Simulation summary

At the r2SCAN meta-GGA level, Pt₁₅PdMg₄ [P4/mmm] shows a N(E_F) of 0.84 per eV per atom.